Computed values

[DFT (r2SCAN)] rhombohedral KTlCl2 in R-3m, no. 166: C33 = 28.33 GPa, C44 = 14.93 GPa, Poisson's ratio ν_H in the Hill approximation = 0.319, polycrystalline longitudinal sound velocity = 2.824 km/s, transverse elastic wave velocity in the polycrystal = 1.457 km/s, elastic Debye temperature θ_D = 152.7 K
[DFT (r2SCAN)] Zr3TiC2Ga2 in P3m1, on the lattice of Zr3TiC2Sn2: C33 = 183.7 GPa, C44 = 70.74 GPa, Poisson's ratio ν_H in the Hill approximation = 0.176, polycrystalline longitudinal sound velocity = 6.015 km/s, transverse elastic wave velocity in the polycrystal = 3.773 km/s, elastic Debye temperature θ_D = 478.4 K